Task: estimate the LDA result for Hf0.5Zr0.5O2, tetragonal, S.G. P42/nmc, 6.25% of cation sites occupied by Ge (polar-phase (001) in-plane lattice, ε∥ = -1%, this phase in its lowest-energy epitaxial orientation, single quasirandom Hf15Zr15Ge2O64 supercell) (remark: the same calculation in r2SCAN+rVV10 missed its lab check).
Answer: mean static relative permittivity at constant strain 39.3, static permittivity normal to the film at fixed strain, with its fourfold axis in the film's plane 50.7, lowest principal static dielectric constant at constant strain 19.7, middle eigenvalue of the static dielectric tensor at fixed strain 45.0 and highest principal static k value at fixed strain 53.2

Task: estimate the HSE result for interstitial Ga (Ga_i) in monoclinic Ga2O3 (total magnetic moment 1 μB for q = +2 and 0 μB for q = +1) (remark: one charge is never the lowest (negative U); from an extrapolated curve; such values missed their lab check).
Answer: relaxation energy in charge state +1, from the equilibrium geometry of charge state +2 0.94 eV and mean number of phonons emitted (Huang–Rhys factor) on relaxing in charge state +1 from the charge +2 geometry 23

Task: estimate the GGA-PBEsol result for the rock-salt ZrN Σ3 (110)/(114)[1-10] asymmetric tilt grain boundary (remark: not checked against measurements; the cut leaves faces that lie above the crystal's plain ones).
Answer: separation energy 4.30 J/m²

Q: What does HSE06 + Boltzmann transport with a constant mean free path give for LiRhIn2 (Fm-3m, cubic) (r2SCAN-relaxed structure) (remark: the same calculation in r2SCAN missed its lab check)?
A: The single-band carrier concentration at 295 K from the absolute value of the mean RH is 7.86 ×10²² cm⁻³ and the Hall mobility per nanometre of carrier mean free path (T = 295 K) is 0.841 cm² V⁻¹ s⁻¹.